At the DFT-r2SCAN level, the (2-21) surface of Ti4Ir3 in P-1 shows a surface energy γ of 2.0 J/m². At the DFT-r2SCAN level, tetragonal CaB₂C₂(001) in I4/mcm (remark: may be polar) shows a surface energy γ of 1.9 J/m². At the DFT-r2SCAN level, orthorhombic Ta₂Si(210) in Pnma shows a surface energy γ of 2.4 J/m². According to r2SCAN+rVV10, the (0001) surface of Mg3In2Se6 in R-3m has a surface energy γ of 0.1 J/m². At the DFT-r2SCAN level, orthorhombic Cu₂PSe₃(100) in Imm2 shows a surface energy γ of 0.2 J/m². At the DFT-r2SCAN level, monoclinic HgWO₄(110) in C2/c (remark: may be polar) shows a surface energy γ of 1.0 J/m². At the DFT-r2SCAN level, the (112) surface of Ta3Nb7 in C2/m shows a surface energy γ of 2.3 J/m². At the DFT-r2SCAN level, orthorhombic Sr₂SiO₄(001) in Cmc2₁ (remark: perhaps lowered by a distortion) shows a surface energy γ of 0.4 J/m².